Simulation summary

SnSbAs2 [Cm, No. 8], 119Sn Mössbauer spectrum; r2SCAN+rVV10; isomer shift at Sn nuclei (CaSnO3 or SnO2 standard): 2.52 mm/s; Sn Mössbauer ΔEQ: 0.28 mm/s; electric field gradient Vzz at Sn: -3.32 ×10²¹ V/m²; ηQ(Sn): 0.11
RbHgSnTe3 [Cmcm], 119Sn Mössbauer spectrum; r2SCAN+rVV10; isomer shift at Sn nuclei (CaSnO3 or SnO2 standard): 2.77 mm/s; Sn Mössbauer ΔEQ: -0.35 mm/s; electric field gradient Vzz at Sn: 4.24 ×10²¹ V/m²; ηQ(Sn): 0.11
SrSnO3 [R-3c, No. 167], 119Sn Mössbauer spectrum; r²SCAN; isomer shift at Sn nuclei (CaSnO3 or SnO2 standard): 0.02 mm/s; Sn Mössbauer ΔEQ: -0.10 mm/s; electric field gradient Vzz at Sn: 1.20 ×10²¹ V/m²; ηQ(Sn): 0.00
La2Ir4SnAs3 [P-4m2, No. 115], 119Sn Mössbauer spectrum; r²SCAN; isomer shift at Sn nuclei (CaSnO3 or SnO2 standard): 1.70 mm/s; Sn Mössbauer ΔEQ: 1.27 mm/s; electric field gradient Vzz at Sn: -15.4 ×10²¹ V/m²; ηQ(Sn): 0.00
FeSn2F6 [P-1, No. 2], 119Sn Mössbauer spectrum; r2SCAN+rVV10; isomer shift at Sn nuclei (CaSnO3 or SnO2 standard): 4.12 mm/s; Sn Mössbauer ΔEQ: 1.10 mm/s; electric field gradient Vzz at Sn: -13.3 ×10²¹ V/m²; ηQ(Sn): 0.07
SrIn2SnO6 [R3, No. 146], 119Sn Mössbauer spectrum; r²SCAN; isomer shift at Sn nuclei (CaSnO3 or SnO2 standard): 0.23 mm/s; Sn Mössbauer ΔEQ: -0.14 mm/s; electric field gradient Vzz at Sn: 1.74 ×10²¹ V/m²; ηQ(Sn): 0.00
In6SnBr8 [R-3, No. 148], 119Sn Mössbauer spectrum; r2SCAN+rVV10; isomer shift at Sn nuclei (CaSnO3 or SnO2 standard): 4.17 mm/s; Sn Mössbauer ΔEQ: -0.09 mm/s; electric field gradient Vzz at Sn: 1.12 ×10²¹ V/m²; ηQ(Sn): 0.00
SnV4S8 [F-43m, No. 216], 119Sn Mössbauer spectrum; r²SCAN; isomer shift at Sn nuclei (CaSnO3 or SnO2 standard): 1.58 mm/s; Sn Mössbauer ΔEQ: -0.01 mm/s; electric field gradient Vzz at Sn: 0.073 ×10²¹ V/m²; ηQ(Sn): 0.00
Rh2FeSn [Fm-3m], 119Sn Mössbauer spectrum; r²SCAN; isomer shift at Sn nuclei (CaSnO3 or SnO2 standard): 1.24 mm/s; Sn Mössbauer ΔEQ: 0.04 mm/s; electric field gradient Vzz at Sn: -0.53 ×10²¹ V/m²; ηQ(Sn): 0.00
BaPt2SnBi [P21/m], 119Sn Mössbauer spectrum; r2SCAN+rVV10; isomer shift at Sn nuclei (CaSnO3 or SnO2 standard): 1.72 mm/s; Sn Mössbauer ΔEQ: 0.68 mm/s; electric field gradient Vzz at Sn: -7.73 ×10²¹ V/m²; ηQ(Sn): 0.58
Sr2Cu2Sn [Immm, No. 71], 119Sn Mössbauer spectrum; r²SCAN; isomer shift at Sn nuclei (CaSnO3 or SnO2 standard): 1.72 mm/s; Sn Mössbauer ΔEQ: -0.19 mm/s; electric field gradient Vzz at Sn: 2.28 ×10²¹ V/m²; ηQ(Sn): 0.31
Y3AgSnSe7 [P63, No. 173], 119Sn Mössbauer spectrum; r²SCAN; isomer shift at Sn nuclei (CaSnO3 or SnO2 standard): 1.66 mm/s; Sn Mössbauer ΔEQ: 0.21 mm/s; electric field gradient Vzz at Sn: -2.58 ×10²¹ V/m²; ηQ(Sn): 0.00
LuCuSn [P63/mmc], 119Sn Mössbauer spectrum; r²SCAN; isomer shift at Sn nuclei (CaSnO3 or SnO2 standard): 1.61 mm/s; Sn Mössbauer ΔEQ: -0.42 mm/s; electric field gradient Vzz at Sn: 5.03 ×10²¹ V/m²; ηQ(Sn): 0.00
InSnAsSe [P3m1, No. 156], 119Sn Mössbauer spectrum; r2SCAN+rVV10; isomer shift at Sn nuclei (CaSnO3 or SnO2 standard): 1.84 mm/s; Sn Mössbauer ΔEQ: 0.33 mm/s; electric field gradient Vzz at Sn: -4.04 ×10²¹ V/m²; ηQ(Sn): 0.00
La2NiSnO6 [R-3, No. 148], 119Sn Mössbauer spectrum; r²SCAN; isomer shift at Sn nuclei (CaSnO3 or SnO2 standard): 0.17 mm/s; Sn Mössbauer ΔEQ: -0.17 mm/s; electric field gradient Vzz at Sn: 2.05 ×10²¹ V/m²; ηQ(Sn): 0.01
Tl2SnGeBr6 [P21/c], 119Sn Mössbauer spectrum; r2SCAN+rVV10; isomer shift at Sn nuclei (CaSnO3 or SnO2 standard): 4.10 mm/s; Sn Mössbauer ΔEQ: -0.09 mm/s; electric field gradient Vzz at Sn: 1.01 ×10²¹ V/m²; ηQ(Sn): 0.30
Ce3Pt3InSn2 [Amm2, No. 38], 119Sn Mössbauer spectrum; r²SCAN; isomer shift at Sn nuclei (CaSnO3 or SnO2 standard): 1.77 mm/s; Sn Mössbauer ΔEQ: -0.77 mm/s; electric field gradient Vzz at Sn: 9.00 ×10²¹ V/m²; ηQ(Sn): 0.42
C3H7ClOSn [P21/c], 119Sn Mössbauer spectrum; r2SCAN+rVV10; isomer shift at Sn nuclei (CaSnO3 or SnO2 standard): 3.30 mm/s; Sn Mössbauer ΔEQ: 2.00 mm/s; electric field gradient Vzz at Sn: -23.8 ×10²¹ V/m²; ηQ(Sn): 0.26
Pd2CuSn [P4/mmm, No. 123], 119Sn Mössbauer spectrum; r²SCAN; isomer shift at Sn nuclei (CaSnO3 or SnO2 standard): 1.56 mm/s; Sn Mössbauer ΔEQ: 0.35 mm/s; electric field gradient Vzz at Sn: -4.17 ×10²¹ V/m²; ηQ(Sn): 0.00
Zn2In2Sn [P2/m, No. 10], 119Sn Mössbauer spectrum; r²SCAN; isomer shift at Sn nuclei (CaSnO3 or SnO2 standard): 2.56 mm/s; Sn Mössbauer ΔEQ: 1.32 mm/s; electric field gradient Vzz at Sn: -15.5 ×10²¹ V/m²; ηQ(Sn): 0.38
InSn2Te4 [I-42d, No. 122], 119Sn Mössbauer spectrum; r2SCAN+rVV10; isomer shift at Sn nuclei (CaSnO3 or SnO2 standard): 3.06 mm/s; Sn Mössbauer ΔEQ: -0.17 mm/s; electric field gradient Vzz at Sn: 2.05 ×10²¹ V/m²; ηQ(Sn): 0.35
NdAuSn [P63/mmc], 119Sn Mössbauer spectrum; r²SCAN; isomer shift at Sn nuclei (CaSnO3 or SnO2 standard): 1.66 mm/s; Sn Mössbauer ΔEQ: 0.44 mm/s; electric field gradient Vzz at Sn: -5.25 ×10²¹ V/m²; ηQ(Sn): 0.00
Ti6SnBi2 [P-62m, No. 189], 119Sn Mössbauer spectrum; r²SCAN; isomer shift at Sn nuclei (CaSnO3 or SnO2 standard): 1.72 mm/s; Sn Mössbauer ΔEQ: 0.77 mm/s; electric field gradient Vzz at Sn: -9.31 ×10²¹ V/m²; ηQ(Sn): 0.00
RbPuSn2Br8 [P-1, No. 2], 119Sn Mössbauer spectrum; r²SCAN; isomer shift at Sn nuclei (CaSnO3 or SnO2 standard): 3.92 mm/s; Sn Mössbauer ΔEQ: 1.06 mm/s; electric field gradient Vzz at Sn: -12.7 ×10²¹ V/m²; ηQ(Sn): 0.20